Formula; Symmetry; System; Theory; Theoretical band gap [eV]; experiment
RaP2O6; P-31m, trigonal; lattice parameters set to RaAs2O6 values; r2SCAN; 4.11; -
Ta2O5 (tantalum pentoxide); Cmmm, orthorhombic; +2% biaxial strain parallel to (001); rMGGAC; 2.72; unstrained Ta2O5 (phase not stated): band gap 4.0 eV (approximate)
Nb2Ti2CN2; Imm2, orthorhombic; lattice parameters set to Nb2Mo2CN2 values; HSE03; 0.00; -
Ge3Si; P-4m2; at 2 GPa; M06-SX; 0.98; -